1. ScMnPt$_2$ (space group I4/mmm), (100) surface, slab thickness = 8.2 Å: r2SCAN surface energy 1.7 J/m²
2. Hf2TaIr (space group P4/mmm), (110) surface, 9.2 Å film: SCAN+rVV10 (remark: doubtful: it includes the strain energy of another functional's geometry) surface energy 2.2 J/m²
3. AgInGeO$_4$ (space group I$\bar{4}$), (100) surface, slab thickness = 8.1 Å: PBEsol surface energy 0.7 J/m²
4. BaIn$_2$Te$_4$ (space group P4/nbm), (101) surface, slab thickness = 10.9 Å: r2SCAN+D4 surface energy 0.5 J/m²
5. DyTaO4 (space group P2/c), (010) surface, 10.9 Å film: PBEsol (remark: not the ground state) surface energy 0.7 J/m²
6. beta-RbCO$_2$, (010) surface, slab thickness = 16.9 Å: SevenNet-0+D3(BJ) (machine-learned potential) surface energy 1.2 J/m²
7. PtNi2Si3 (space group R3m), (11-20) surface, 7.4 Å film: r2SCAN+rVV10 (remark: doubtful: it includes the strain energy of another functional's geometry) surface energy 1.8 J/m²
8. Sr4Ca3 (space group I4/mmm), (110) surface, 9.7 Å film: PBEsol surface energy 0.4 J/m²
9. RuCoNi (space group I4mm), (100) surface, 10.2 Å film: r2SCAN+rVV10 (remark: doubtful: it includes the strain energy of another functional's geometry) surface energy 2.8 J/m²
10. Pb$_3$S$_2$I$_2$ (space group C2/m), (110) surface, slab thickness = 12.3 Å: HSE06 surface energy 0.2 J/m²
11. ordered Cd$_{0.8}$Hg$_{0.2}$S (space group Imm2), (010) surface, slab thickness = 10.3 Å: r2SCAN surface energy 0.5 J/m²
12. Li$_9$BiSb$_2$ (space group Immm), (001) surface, slab thickness = 13.9 Å: PET-MAD-S 1.6 (machine-learned potential) surface energy 0.6 J/m²
13. Sc$_2$ZnAl (space group P4/mmm), (110) surface, slab thickness = 9.3 Å: mBEEF (remark: doubtful: it includes the strain energy of another functional's geometry) surface energy 1.4 J/m²
14. Cd$_4$ZnSeTe$_4$ (space group I$\bar{4}$m2), (100) surface, slab thickness = 6.7 Å: r2SCAN+SOC (remark: doubtful: it includes the strain energy of another functional's geometry) surface energy 0.3 J/m²
15. Sc$_2$Se (space group Pnma), (100) surface, slab thickness = 10.8 Å: r2SCAN+D3(BJ)-ATM surface energy 1.1 J/m²
16. Ti$_4$AuAsN$_2$ (space group P$\bar{6}$m2), (11$\bar{2}$0) surface, slab thickness = 4.6 Å: HSE06 (remark: doubtful: it includes the strain energy of another functional's geometry) surface energy 1.8 J/m²
17. CsRbH$_2$Cl$_4$ (space group I422), (100) surface, slab thickness = 14.3 Å: PET-MAD-S 1.6 (machine-learned potential) surface energy 0.1 J/m²
18. MnNi3 (space group P63/mmc), (0001) surface, 6.1 Å film: HISS (remark: doubtful: it includes the strain energy of another functional's geometry) surface energy 1.1 J/m²
19. Ag$_2$GeO$_3$ (silver metagermanate) (space group Cmc2$_1$), (100) surface, slab thickness = 14.5 Å: PBEsol surface energy 0.2 J/m²
20. InGaAl3P5 (space group Imm2), (010) surface, 7.8 Å thick: r2SCAN surface energy 0.9 J/m²
21. Ca$_3$Bi$_2$Sb (space group P6$_3$/mcm), (10$\bar{1}$0) surface, slab thickness = 21.5 Å: vdW-DF-cx (remark: doubtful: it includes the strain energy of another functional's geometry) surface energy 0.8 J/m²
22. Pd$_4$AuIn (space group C2/m), (100) surface, slab thickness = 8.4 Å: HISS (remark: doubtful: it includes the strain energy of another functional's geometry) surface energy 1.4 J/m²
23. LaCo$_2$ (space group P6/mmm), (11$\bar{2}$0) surface, slab thickness = 3.9 Å: r2SCAN surface energy 1.4 J/m²
24. NiAs-type palladium monotelluride, (10$\bar{1}$0) surface, slab thickness = 10.8 Å: HSE03 (remark: doubtful: it includes the strain energy of another functional's geometry) surface energy 0.4 J/m²